Simulation summary

[rVV10] ZrSnS₂Se₂ [Cm]: DOS near EF (about ±0.2 eV) = 0.220 states/eV per atom
[PBEsol+U] Y2TeS [R-3m]: DOS near EF (about ±0.2 eV) = 0.363 states/eV per atom, mean magnitude of the group velocity on the Fermi surface = 3.865 10⁵ m/s
[DFT (PBEsol)] CoB [Pnma]: DOS near EF (about ±0.2 eV) = 0.193 states/eV per atom
[hybrid DFT (HSE06)] TiPtSn [P6₃/mmc]: DOS near EF (about ±0.2 eV) = 0.550 states/eV per atom
[rev-vdW-DF2] TaHf₂S₃Se₃ [Cm], on the lattice of TaPt2S3Se3: DOS near EF (about ±0.2 eV) = 0.314 states/eV per atom
[DFT (r2SCAN)] SrCaPd₂Al₄Si₂ [C2], +2.4% biaxial strain in the (100) plane, other dimensions held: DOS near EF (about ±0.2 eV) = 0.273 states/eV per atom, energy difference ΔE with respect to the unstrained lattice = 13.35 meV per atom, ⟨σ∥⟩ (tension positive) = 4.364 GPa
[LAK] Y₃NiZn₂Al₃ [P6̄2m], +1% uniaxial strain along [0001]: DOS near EF (about ±0.2 eV) = 0.592 states/eV per atom
[DFT (PBEsol)] V2Au [I4/mmm]: DOS near EF (about ±0.2 eV) = 0.733 states/eV per atom, mean magnitude of the group velocity on the Fermi surface = 3.268 10⁵ m/s
[r2SCAN+rVV10] Mn4AgC2As [P-6m2] (remark: doubtful): DOS near EF (about ±0.2 eV) = 0.366 states/eV per atom
[PBEsol+SOC] Mn₂CoFe₃ [Cmmm]: DOS near EF (about ±0.2 eV) = 1.513 states/eV per atom, maximum site-projected spin moment = 1.044 μB, largest orbital moment magnitude on any atom = 0.033 μB
[MS2] CaBi₂S₄ [I422], on the lattice of CaIn2S4: DOS near EF (about ±0.2 eV) = 0.083 states/eV per atom
[r2SCAN+D3(BJ)] V3S2Se4 [P3m1], on the lattice of Mo3S2Se4: DOS near EF (about ±0.2 eV) = 0.139 states/eV per atom, maximum site-projected spin moment = 1.086 μB
[v2-sregTM] PtRhNiAl₃ [P4mm], +2.4% uniaxial strain along [110], other dimensions held: DOS near EF (about ±0.2 eV) = 0.389 states/eV per atom
[r2SCAN+D3(BJ)] HfPtTe4 [P2/m], on the lattice of TiPtTe4: DOS near EF (about ±0.2 eV) = 0.329 states/eV per atom
[DFT (r2SCAN)] ZrTiSe₂Te₂ [P3̄m1]: DOS near EF (about ±0.2 eV) = 0.261 states/eV per atom
[DFT (PBEsol)] Ca₂Rh₃Pt [R3̄m], at 2.5 GPa: DOS near EF (about ±0.2 eV) = 0.798 states/eV per atom